| Crystal | Space group | Case | Functional | Shortest Mn–S separation, defect charge 0 [Å] | Displacement of Mn from the lattice site in charge state 0 [Å] |
|---|---|---|---|---|---|
| galena (PbS) | Fm-3m | Mn on Pb's site | HSE06 | 2.54 | 0.35 |